According to GGA-PBE, AlNbO4 (aluminum niobate) (space group Cmc21) has a cell volume per atom of 12 A^3/atom.
According to PBE+D3(BJ), YCl (space group R-3m) has a N(E_F) of 2.117 states/eV per atom and an average band velocity magnitude at E_F of 0.899 10⁵ m/s.
At the optB88-vdW level, the B2NP(11-20) surface (space group R3m) (thickness t = 4.3 Å) shows a calculated bandgap energy of 0.0 eV.
According to MACE-MPA-0+D3(BJ) (machine-learned potential), ordered SnS1.25Se0.75 (space group P3m1) has a cell volume per atom of 24 A^3/atom.